formula; system; method; remark; result
van der Waals stack of 4 MoS2 monolayers in AbA/CaC/BcB/CbC registry; sites lettered from the bottom, anions in capitals; optB86b-vdW; not checked against measurements; "valence band maximum relative to the vacuum above -5.478 eV; conduction band minimum relative to the vacuum above -4.482 eV"
5-layer stack of BN in Ab Bc Cb Ac Ca stacking; sites lettered from the bottom, anions in capitals; optB86b-vdW; not checked against measurements; "valence band maximum relative to the vacuum above -6.009 eV; conduction band minimum relative to the vacuum above -1.899 eV"
a 5-layer stack of WSe2 in AbA BcB AbA BcB AbA stacking; sites lettered from the bottom, anions in capitals; HSE06 on r²SCAN+rVV10 geometries; not checked against measurements; "valence band maximum relative to the vacuum above (at Γ) -5.214 eV; share of the valence band maximum on layer 1 from the bottom 6 %; share of the valence band maximum on layer 2 from the bottom 27 %; share of the valence band maximum on layer 3 from the bottom 36 %; share of the valence band maximum on layer 4 from the bottom 27 %; share of the valence band maximum on layer 5 from the bottom 6 %"